Mo3Te2Br2 [R3] | a learned potential, Reuss's bound at 300 K, on a structure that the potential relaxed and DFT didn't | bulk modulus in the Reuss approximation at room temperature computed with a machine-learned force field 35.4 GPa
Y2WOs3Al8 [Cmcm, no. 63] | a learned potential, Reuss's bound at 300 K, on a structure that the potential relaxed and DFT didn't | bulk modulus in the Reuss approximation at room temperature computed with a machine-learned force field 133.3 GPa
YTcGeSi [Cmcm, no. 63] | PET-OMAD, Reuss's bound at 300 K (on a structure that the potential relaxed and DFT didn't) | bulk modulus in the Reuss approximation at room temperature computed with a machine-learned force field 105 GPa
NaNbSe2 [P63/mmc] | PET-OMAD, Reuss's bound at 300 K (on a structure that the potential relaxed and DFT didn't) | bulk modulus in the Reuss approximation at room temperature computed with a machine-learned force field 60 GPa
HfTi2W5 [I4/mmm, no. 139] | PET-OMAD, Reuss's bound at 300 K (on a structure that the potential relaxed and DFT didn't) | bulk modulus in the Reuss approximation at room temperature computed with a machine-learned force field 200 GPa
Mo4Ni3Al5B4 [Pmmm, no. 47] | a learned potential, Reuss's bound at 300 K, on a structure that the potential relaxed and DFT didn't | bulk modulus in the Reuss approximation at room temperature computed with a machine-learned force field 197.2 GPa
TaSbAs [C2/m, no. 12] | PET-OMAD, Reuss's bound at 300 K (on a structure that the potential relaxed and DFT didn't) | bulk modulus in the Reuss approximation at room temperature computed with a machine-learned force field 113 GPa
HfTiC2 [R-3m] | PET-OMAD, Reuss's bound at 300 K (on a structure that the potential relaxed and DFT didn't) | bulk modulus in the Reuss approximation at room temperature computed with a machine-learned force field 230 GPa